Ca single atom on divacancy-defective freestanding h-BN monolayer
functional: rev-vdW-DF2 on r2SCAN+rVV10 geometries
remark: the same calculation in r2SCAN+rVV10 missed its lab check
binding energy (at its deepest site, against the free atom, positive if bound): 6.47 eV
energy relative to the free atom (at the transition state for passing through): -4.23 eV
energy relative to an adatom on the pristine sheet (at its deepest site): -6.27 eV
energy relative to an adatom on the pristine sheet (at the transition state for passing through): -4.02 eV